According to r2SCAN+D4, Cd5H2O6 (P-3m1) has an atomic volume of 12 Å3/atom. According to r2SCAN+rVV10, Bi4Ca2CuLi (P-4m2) has an atomic volume of 26 Å3/atom. According to r2SCAN, LiPdPtZn (F-43m) has a r2SCAN resistivity of a square wire of width 8 nm at 300 K of 23.7 μΩ cm. At the r2SCAN level, InNaTe3Zn (Cc) shows a net spin moment of 0.0 μB/atom. At the optB86b-vdW level, Br2FPd (Immm) shows a computed VBM–CBM gap of 0.0 eV. At the r2SCAN+D4 level, Br3CuI3Li5 (P31m) shows an electron effective mass m* of 0.37 m_0. At the r2SCAN+rVV10 level, ScTe2O5Cl (P-1) shows a min ω_opt(Γ) of 32 cm⁻¹, a highest optical phonon frequency for q → 0 including the nonanalytic term of 955 cm⁻¹ and a minimum eigenvalue of the static dielectric tensor of 9.50. According to r2SCAN, of the electrons alone, at long wavelengths, AsPPd (Cc) has a double refraction of 0.532 and a refractive index of 4.453. According to r2SCAN+rVV10, Te2Tm (P4/nmm) has an atomic volume of 28 Å3/atom. At the r2SCAN level, N4NaScZr2 (R-3m) (remark: without LO-TO splitting) shows a highest Γ-point phonon frequency of 640 cm⁻¹. According to HSE06, monocalcium aluminate (Fd-3m) has a net spin moment of 0.0 μB/atom. According to r2SCAN, BaF6KSc (F-43m) has an atomic volume of 16 Å3/atom.